La<sub>2</sub>MgCu<sub>2</sub> (space group P4/mbm, No. 127) by r2SCAN → bulk modulus K 52 GPa
CoPtTeO6 (space group P42nm) by r2SCAN+U → bulk modulus K 211 GPa
AgCr<sub>2</sub>PaO<sub>8</sub> (space group I-4m2, No. 119) by r2SCAN → bulk modulus K 143 GPa
LaIr<sub>2</sub>Al<sub>9</sub> (space group I4<sub>1</sub>/amd, No. 141) by r2SCAN → bulk modulus K 122 GPa
Li4OsH6 (space group R-3c) by r2SCAN → bulk modulus K 19 GPa
Mg<sub>6</sub>ZnSn (space group P4/mmm, No. 123) by r2SCAN → bulk modulus K 47 GPa
Bi<sub>3</sub>Mn<sub>4</sub>O<sub>12</sub>(NO<sub>3</sub>) (bismuth manganese oxynitrate) (space group P312, No. 149) by r2SCAN+U+rVV10 → bulk modulus K 100 GPa
La<sub>2</sub>Rh<sub>4</sub>ZnSn<sub>3</sub> (space group P-4m2, No. 115) by r2SCAN → bulk modulus K 118 GPa
Ca<sub>2</sub>Mn<sub>12</sub>P<sub>7</sub> (space group P-6, No. 174) by r2SCAN → bulk modulus K 82 GPa
NaMgRhF<sub>6</sub> (space group P-31c, No. 163) by r2SCAN → bulk modulus K 48 GPa
Sc3IrIn3Si2 (space group P-62m) by r2SCAN → bulk modulus K 104 GPa
CoIr<sub>2</sub> (space group Immm, No. 71) by r2SCAN → bulk modulus K 301 GPa
Nb<sub>2</sub>CoB<sub>2</sub> (space group P4/mbm, No. 127) by r2SCAN → bulk modulus K 255 GPa
MnCoRh<sub>2</sub> (space group P4/mmm, No. 123) by r2SCAN → bulk modulus K 192 GPa
ScPSe3S (space group P-1) by r2SCAN+rVV10 → bulk modulus K 21 GPa
ScPt<sub>2</sub>Si<sub>3</sub> (space group C2/m, No. 12) by r2SCAN → bulk modulus K 165 GPa